Calculated properties

tetragonal potassium monouranate (space group I4/mmm); LDA+U; computed largest gap near EF 2.843 eV; computed energy gap between occupied and unoccupied states 2.843 eV
tetragonal Ti3NbRu4 (space group P4/mmm); PBEsol; formation enthalpy -0.6 eV per atom
triclinic KNa2Pb2Cl8 (space group P-1); PBEsol (remark: doubtful: it relaxed to a cell whose proportions differ from the given one's by over 8%); average DOS within approximately ±0.4 eV of the Fermi level 0.306 states/eV per atom; formation energy referenced to the P-1 phases of K3Pb2Cl8 and Na3Pb2Cl8 16.69 meV atom⁻¹
orthorhombic In5Al2N2P5 (space group Imm2), neutral V_P center (site 5 of 5), 28 atoms per supercell, pure elements as reference; PBEsol; ΔEf 1.8 eV
rhombohedral Rb2ScInBr6 (space group R-3), neutral In_i center, periodic cell with 30 atoms; r2SCAN; net μ_spin per cell 1 μB; largest local magnetic moment (spin contribution) 0.188 μB
Ba2Mg6Sn3 (space group P-62m), (10-10) surface, 7.6 Å film; HISS; computed E_gap 0.0 eV
tetragonal Fe8Sn(101) (space group I4/mmm), d_slab = 12.9 Å; HSE06; average DOS within approximately ±0.2 eV of the Fermi level 0.334 states/eV per atom; spin polarization P close to the Fermi level -41.09 %; largest local magnetic moment (spin contribution) 3.217 μB
MgScCu2 (space group P63/mmc); r2SCAN; atomic volume 17 A^3/atom
tetragonal BaCaMnCoO5 (space group I4/mmm); PBEsol (remark: doubtful); atomic volume 12 A^3/atom
BaSrSnTe3 (space group C2); PET-MAD-S 1.6 (machine-learned potential); formation enthalpy -1.5 eV per atom
tetragonal Mg4FeRh5(101) (space group P4/mmm), d_slab = 9.0 Å; PBEsol; vacuum work function 3.9 eV
body-centered cubic wolfram; r2SCAN; Poisson's ratio (Voigt–Reuss–Hill average) 0.289; longitudinal wave velocity of the polycrystalline aggregate 5.275 km/s; transverse sound velocity vt of the polycrystalline aggregate 2.871 km/s; Debye temperature ΘD from the average sound velocity 379.1 K; vs experimental value: Poisson's ratio = 0.28 (bulk), longitudinal speed of sound = 5180 m/s (298 K, annealed), transverse speed of sound = 2840 m/s (bcc), Debye temperature = 315 K (calorimetric, fit at T near theta/2)
Tl2TeCl2Br4 (space group C2/m), In substituting for Tl, 1 in 8; r2SCAN0; computed largest gap near EF 3.628 eV; computed energy gap between occupied and unoccupied states 3.628 eV
CaTiO3 (space group R-3), (10-11) surface, 4.4 Å film; PBEsol; computed E_gap 3.5 eV; vs experimental value: CaTiO3 (Pnma): band gap = 3.4 eV (n-type)
CaPtSi (space group P213), (001) surface, 12.6 Å film; HSEsol; average DOS within approximately ±0.2 eV of the Fermi level 0.365 states/eV per atom
full-Heusler Co2FeSi, Cu_Co center, 1 out of 16; r2SCAN; length of lattice vector a 5.607 Å; average nearest-neighbor distance at the 8-coordinate dopant site 2.442 Å; ΔV_atom/V_atom 0.379 %